DFT results

r²SCAN+U predicts that Li4Ni3Sn3Nb2O16 (space group Cm) has a magnitude of the Ni spin magnetic moment with spin-orbit coupling of 1.67 μB.
r²SCAN+rVV10 gives Ca3Pd2Sb4 (space group C2/m) an unscreened Drude plasma frequency ħω_p of 2.90 eV, a minimum Drude plasma frequency over polarization directions of 1.92 eV, a lowest-energy plasmon of 13.86 eV, a −ε_1/ε_2 at 633 nm of 0.12, a solar absorptance of an opaque sample of 52 % and a fraction of daylight transmitted by a 10-nm-thick film of 35 %.
r2SCAN gives Cu3Ni (space group Pmmn, no. 59) a R(450 nm) of 60 %, a R(550 nm) of 63 %, a R(633 nm) of 65 % and a R(650 nm) of 65 %.
r2SCAN gives AsNi2PSr2 (space group P-6m2, no. 187) a formation energy from the elements of -0.91 eV atom⁻¹.